Simulation summary

The (010) surface of Hf5TaC6 [C2/m] (9.7 Å film) was studied in PET-OMAD-S (machine-learned potential), where its specific surface energy equals 3.52 J m⁻².
The (100) surface plane of DyCu2Si2 [I4/mmm] (5.9 Å thick film) was studied in r2SCAN (remark: doubtful: the cell isn't fully relaxed), where its specific surface energy equals 1.61 J m⁻².
HfTiNi8 [P4/m] was studied in SevenNet-l3i5 (machine-learned potential), where its G_VRH equals 58.92 GPa, its Young's modulus E in the Hill approximation equals 160.6 GPa, its highest Γ-point phonon frequency of the simulation cell equals 260.6 cm^-1, its excess enthalpy over a mechanical mixture of I4/m TiNi4 and I4/m HfNi4 equals 1.666 meV/atom, its Poisson's ratio (Voigt–Reuss–Hill average) equals 0.363 and its aggregate compressional wave velocity VP equals 5.330 km/s.
TiTa5NiPt [Pmm2] was studied in HSE06, where its aggregate compressional wave velocity VP equals 4.946 km/s, its transverse wave speed cT in a polycrystalline solid equals 2.735 km/s and its Debye temperature (elastic) equals 356.6 K.
The (0001) surface plane of Ta2NbCo9 [R-3m] (18.5 Å thick film) was studied in r2SCAN (remark: doubtful), where its workfunction equals 5.03 eV.
Within r2SCAN+D3(BJ), Ba6Os2N6O [R-3] is found to have a ΔHf of -1.02 eV per atom.
Neutral copper on the iridium site (CuIr) (site 2 of 3) in La4Ir3Cu [Pmm2] (calculated in a cell of 32 atoms) was studied in r2SCAN+SOC, where its electronic DOS in a window of about ±0.4 eV centered on the Fermi energy equals 0.613 states/eV per atom.
Within PET-MAD-S 1.6 (machine-learned potential), substitutional platinum on the palladium site (PtPd) in Y3IrPd2Al3 [P31m] (site fraction 1/6) is found to have an energy of substitution of -0.96 eV.
Within r2SCAN+D3(BJ), substitutional arsenic on the sulfur site (As(S)) (site 6 of 8) in Ta2WVS8 [P3m1] (site fraction 1/24) is found to have an energy of substitution of 2.16 eV.
Within LDA, Ni2CuTe2S4 [Cm] is found to have an electronic DOS in a window of about ±0.4 eV centered on the Fermi energy of 0.564 states/eV per atom.
Within r2SCAN+D3(BJ)-ATM, the (110) surface plane of In2SnS [I-42d] (8.8 Å thick film) is found to have a CBM depth below vacuum of 3.80 eV.
The (110) surface plane of Cs2KIrH6 [Fm-3m] (6.2 Å thick film) was studied in HSE06, where its ionisation energy equals 3.78 eV.
Within MACE-MPA-0 (machine-learned potential), CaAuAs [P-6m2] (remark: without LO-TO splitting) is found to have a maximum zone-center phonon frequency (no LO-TO splitting) of 176 cm^-1.
Within r2SCAN, Sc5RhPd4 [P4/mmm] (remark: doubtful: the k-mesh, or the interpolation on it, may be too coarse) is found to have an electronic DOS in a window of about ±0.2 eV centered on the Fermi energy of 0.569 states/eV per atom.
Sb substituting for Ge in Mg8SiGe3 [Pm-3m] (1 in 6) was studied in r2SCAN, where its energy of substitution equals 0.21 eV.
Ni substituting for V in MgVO3 [Cmcm] (16.7% Ni) was studied in HSE06, where its computed E_LUMO − E_HOMO equals 0.269 eV, its net magnetic moment of the simulation cell (spin only) equals 7 μ_B and its maximum local spin moment equals 1.886 μ_B.